Simulation summary

When gaseous MoMeF (name: fluoro(methyl)molybdenum) is calculated with ωB97M-V without VV10//ωB97X-D3(BJ), the magnitude of the dipole moment is 2.62 D.
We ran PBE0-D3(BJ) on gaseous GeMe3(OPh) and found that its magnitude of the dipole moment is 2.27 D, its ε_HOMO is -6.44 eV, its computed HOMO-LUMO energy gap is 6.11 eV, its zero point energy is 538.4 kJ mol⁻¹, its S⦵(298 K) is 481 J/(mol K) and its harmonic wavenumber of the most intense infrared absorption is 1297 cm⁻¹.
We ran ωB97X-D3(BJ) on gaseous RhHCpI and found that its permanent electric dipole moment (μ) is 5.91 D.
We ran rev-vdW-DF2 on gaseous W(C11H11)(allyl)(CO)2 (C11H11 has SMILES Cc1ccc(C)[c-]2cccc12) (from the crystal with space group P21/c, 4 formula units per primitive cell, hypothetical packing copied from the Mo analogue) and found that its net dipole moment is 5.66 D and its W-C bond length (avg.) is 2.265 Å.